compound, case, method, remark, result
O-vacancy defect in a-Al-Sn-Zn-O of metal composition Al:Sn:Zn = 1:2:4 (atomic), averaged over 3 sites with 2 Sn and 1 Zn around the O site, HSE06 hybrid DFT, a learned potential made the glass; probably too shallow; leaves out levels buried in the valence band, "occupied Kohn–Sham defect level relative to the CBM, q = 0 -1.70 eV"
H substituting for O (H_O) in amorphous In2O3 simulated with 150-atom cells, averaged over sites, HSE06 (relaxed in HSE06), "a learned potential made the glass; not checked against measurements; leaves out levels buried in the valence band, so may be too shallow; some of its traps are shallow in r2SCAN, and may ionise in a larger cell", "occupied Kohn–Sham defect level relative to the CBM, q = -1 -0.48 eV"
interstitial H in amorphous In-La-O with an In/La atomic ratio of 5/1, averaged over sites, r2SCAN meta-GGA, "a learned potential made the glass; not checked against measurements; leaves out levels buried in the valence band, so may be too shallow; some of its traps are shallow in r2SCAN, and may ionise in a larger cell", "εKS − ε_CBM for the occupied defect state, charge -1, hydroxyl with two trapped electrons beside it -0.49 eV"
V_O in amorphous In-W-O (In:W = 5:1 at. ratio), averaged over sites, r2SCAN meta-GGA, "a learned potential made the glass; probably too shallow; leaves out levels buried in the valence band, so may be too shallow", "occupied Kohn–Sham defect level relative to the CBM, q = 0 -1.02 eV"